We ran r2SCAN on L10 GaNi2Fe (I4/mmm) (remark: doubtful: it relaxed to a cell whose proportions differ from the given one's by over 8%) and found that its density of states within about 0.2 eV of the Fermi energy is 0.882 states/eV per atom, its mean Fermi velocity ⟨vF⟩ is 2.813 10⁵ m/s, its spin polarisation of the electronic states near the Fermi level is -62.28 % and its largest single-site spin moment (m_max) is 3.097 Bohr magnetons.
When PdNi5 (P4/mmm) is calculated with PBEsol, the density of states within about 0.2 eV of the Fermi energy is 1.667 states/eV per atom, the spin polarisation of the electronic states near the Fermi level is -78.70 %, the VRH shear modulus G is 96.81 GPa, the VRH Young's modulus is 253.6 GPa, the elastic constant C11 is 369.5 GPa and the elastic constant C12 is 119.6 GPa.
We ran WC on Au2PtSc3 (P4/mmm) and found that its density of states within about 0.2 eV of the Fermi energy is 0.730 states/eV per atom.
When Pt4ZrHfSc2La2 (C222) is calculated with LDA, the density of states within about 0.2 eV of the Fermi energy is 0.829 states/eV per atom.
When Rh2VMg (Fm-3m) is calculated with r2SCAN-L, the density of states within about 0.2 eV of the Fermi energy is 1.059 states/eV per atom, the mean Fermi velocity ⟨vF⟩ is 1.853 10⁵ m/s, the spin polarisation of the electronic states near the Fermi level is 75.33 % and the largest single-site spin moment (m_max) is 0.762 Bohr magnetons.
We ran vdW-DF-C09 on Cu3Ti2 (I4/mmm) and found that its density of states within about 0.2 eV of the Fermi energy is 1.007 states/eV per atom, its spin polarisation of the electronic states near the Fermi level is -0.22 % and its largest single-site spin moment (m_max) is 0.185 Bohr magnetons.
When MgCaSb (I4/mmm) is calculated with HSE06, the density of states within about 0.2 eV of the Fermi energy is 0.177 states/eV per atom.
We ran OFR2 on In4Au3Co (P-3m1) and found that its density of states within about 0.2 eV of the Fermi energy is 0.533 states/eV per atom.
We ran r2SCAN+SOC on LaNi5 (lanthanum pentanickel) (P6/mmm) (on the lattice of PuNi5) and found that its density of states within about 0.2 eV of the Fermi energy is 0.656 states/eV per atom, its largest single-site spin moment (m_max) is 0.403 Bohr magnetons and its largest magnitude of the atomic orbital moment μL is 0.026 Bohr magnetons.
We ran LDA on SnCd4S5 (R-3m) and found that its density of states within about 0.2 eV of the Fermi energy is 0.093 states/eV per atom.
When BiAu3S4 (C2/m) is calculated with PBEsol, the density of states within about 0.2 eV of the Fermi energy is 0.235 states/eV per atom.
We ran PBEsol+SOC on MnAgS2 (P6_3/mmc) and found that its density of states within about 0.2 eV of the Fermi energy is 0.403 states/eV per atom, its largest single-site spin moment (m_max) is 2.049 Bohr magnetons and its largest magnitude of the atomic orbital moment μL is 0.009 Bohr magnetons.
We ran r2SCAN on SrHg4As2 (R-3m) and found that its density of states within about 0.2 eV of the Fermi energy is 0.284 states/eV per atom.
When HgNi2Co (P4/mmm) is calculated with PBEsol, the density of states within about 0.2 eV of the Fermi energy is 1.072 states/eV per atom, the mean Fermi velocity ⟨vF⟩ is 2.534 10⁵ m/s, the spin polarisation of the electronic states near the Fermi level is -66.49 %, the VRH shear modulus G is 53.06 GPa, the VRH Young's modulus is 144.4 GPa and the elastic constant C11 is 249.5 GPa.
We ran r2SCAN on C15 Ni2Y and found that its density of states within about 0.2 eV of the Fermi energy is 0.480 states/eV per atom.
When Ga3FeSc3Ge2 (P-62m) (-1% biaxial strain in the (10-10) plane) is calculated with PBEsol, the density of states within about 0.2 eV of the Fermi energy is 0.364 states/eV per atom, the total energy per atom referenced to zero strain is 2.306 meV atom⁻¹ and the average in-plane stress (tensile positive) is -2.193 GPa.